When the (314) twin boundary in C11b WSi2 is calculated with LAK + Landauer transport (remark: the same calculation in r2SCAN missed its lab check on pure metals' clean boundaries; sensitive to the cell, as the crystal has few channels), the specific resistance is 7.94 fΩ m², the mean electron reflection probability is 53.1 % and the Landauer conductance per area is 0.06687 ×10¹⁵ S/m². We ran DFT (PBEsol) on layered hexagonal (held flat) ZnO with Be on 41.7% of the cation sites (stress-free, one quasi-random Zn28Be20O48 cell) (remark: not checked against measurements) and found that its energy relative to the wurtzite phase is 220.8 meV per formula unit. We ran DFT (r2SCAN) on an adatom of aluminum on the Al–Ru-terminated (112) facet of Ru2Al3 in the Os2Al3 structure (ideal surface with the energetically preferred termination) (remark: not checked against measurements; a lower path may exist; uses lower magnetic states in which it wasn't relaxed; this ideal face wouldn't be stable in equilibrium) and found that its Vineyard attempt frequency (across [-110]) is 38 THz and its magnitude of the saddle's imaginary frequency (across [-110]) is 2.5 THz. When SiMe3(NHSiMe3) adsorbed on bare Si0.5Ge0.5(100), with buckled dimers (p(2×2)) (coverage 0.82 per nm², intact) is calculated with r²SCAN+rVV10 (remark: one random arrangement of the alloy), the deformation energy of the surface is 0.56 eV, the deformation energy of the adsorbate is 0.83 eV, the interaction energy of the deformed adsorbate and surface is -2.42 eV and the nonlocal dispersion term of the adsorption energy is -0.62 eV. When a Zn atom (neighbours O at 1.89, 2.04, 2.04 and 2.14 Å; nearest metal Ga at 2.70 Å) in low-density non-crystalline InGaZnO4 (mass density 4.75 g/cm³) (quenched structure 8, no defects) is calculated with HSE06 ΔSCF on r²SCAN geometries (remark: not checked against measurements; a learned potential made the glass), the core-level Zn 2p binding-energy shift (relative to its element's mean in the defect-free film) is 0.56 eV. When Hf0.5Zr0.5O2:Er (Pca2₁, 6.25% cation-site substitution, 1.56% of O sites vacant for charge balance) ((111) film, +2% biaxial strain, one Hf15Zr15Er2O63 SQS) is calculated with r²SCAN+rVV10, the mean Born effective charge of Er is 3.91 e, the mean Born effective charge of Hf is 5.22 e, the mean Born effective charge of Zr is 5.29 e and the mean Born effective charge of O is -2.63 e. When an unsupported (101) nanosheet comprising 3 cationic layers of t-ZrO2 (P42/nmc) (indexing cell 3.6 Å × 3.6 Å × 5.2 Å, H2O uptake of 4 per 45 Å² per side) is calculated with one-shot HSE06 on r²SCAN+rVV10 orbitals and geometries (remark: not checked against measurements), the energy relative to the bulk monoclinic (P21/c) phase and free H2O at 0 K is 9.1 meV per cation and the energy of the crystal that it was cut from relative to the bulk monoclinic (P21/c) phase is 96.6 meV per cation. When the gas-phase dissociative electron attachment e⁻ + RuCpCl(CO) → RuCl(CO)⁻ + Cp is calculated with r²SCAN-D4//ωB97X-D3(BJ) (remark: not checked against measurements), the thermochemical threshold energy at 0 K is 1.44 eV. When a shorted parallel-plate capacitor made of (0001)-oriented WZ GaN and (111)-oriented, zirconium-terminated ZrN electrodes (8 cation layers thick, rock-salt ZrN strained to match the film, abrupt interfaces, single domain) is calculated with RPBE on r²SCAN+rVV10 geometries (remark: not checked against measurements; carriers spilled into the film in r2SCAN+rVV10, so barriers and fields reflect a pinned band edge, not the interface), the out-of-plane electric field in the film (negative if it opposes the polarization) is 8.6 MV/cm. We ran rev-vdW-DF2 on the band of the bend of SiH bonded to three Si (2 modes per cell) at the reacting site before the step Si-H* + Hf(NEtMe)4 → Si-NEtMe* + HfH(NEtMe)3 on Si(100)-(2×1):H with one H bonded to each Si of every dimer (1.2 nm² surface cell) (remark: not checked against measurements) and found that its infrared intensity (per cell, field normal to the surface) is 0.2 km/mol. When the etch step (*O)2ZrF2 + HF(g) + H2O(g) → (*O)ZrF3···*OH + H2O(g) (HF adding across the Zr-O back bond, with H2O as the proton's relay; once the site has reacted with 1 HF; Zr in place of the reacting Si atom; the site also has a dative bond to *OH) on single-silanol-terminated (101) surface of α-cristobalite SiO2 with a hydroxyl density of 4.9 nm⁻² (cell area 1.63 nm²) is calculated with HSE06-D3(BJ)//r²SCAN+rVV10, the lowest unoccupied level of the slab (after the step, with any gaseous product gone, relative to vacuum) is -1.77 eV. When the reaction HCl(g) → HCl(surface, split or whole) on initially bare GaN(10-10), after adsorbing 6.1 HCl per nm² (0.99 nm² cell) is calculated with (RPA+rSE)@PBEsol//r²SCAN+rVV10 (remark: not checked against measurements), the mean reaction energy (from zero up to this coverage) is -2.85 eV. We ran a collision-limit estimate on ωB97M-V//PBE0-D3(BJ) with Lindemann falloff on the gas-phase reaction AlBrI2 → AlBrI + I (remark: not checked against measurements) and found that its log10 of an upper bound on the rate constant in s⁻¹ (300 °C, in 100 Pa of N2) is -15.6. We ran RPBE//rev-vdW-DF2 on the elementary step C2H4* + * → CH2CH* + H* on Ru(10-15) (remark: not checked against measurements) and found that its reaction energy (each species adsorbed separately) is 0.31 eV. We ran r²SCAN + T-matrix and Boltzmann transport on Sn substituting for Ga (SnGa) in GaAs ([defect] = 1×10²⁰ cm⁻³, q = +1, ignoring scattering from mobile carriers) (remark: this method missed its lab check on dopants that give free carriers; the defect's scattering is probably a little low) and found that its lattice thermal conductivity at 300 K (with only the defect's force-constant change) is 40.5 W/(m K). We ran CCSD(T)//ωB97X-D3(BJ) on the electron-induced dipolar dissociation of gaseous SiH2(SH) into H⁻ and SiH(SH)⁺ (remark: not checked against measurements) and found that its thermochemical threshold energy at 0 K is 10.38 eV.